DFT results

## (0001) graphite surface, one impact of a neutral 5 eV Ar atom, impact at 60° to the surface normal on a slab at 0 K, incoming line at perpendicular distances of 1.80 and 0.95 Å from two uppermost C atoms
r²SCAN molecular dynamics results
remark: the total energy wasn't well conserved; one trajectory, not a mean
largest kinetic energy acquired by a recoiling C atom of the target: 0.21 eV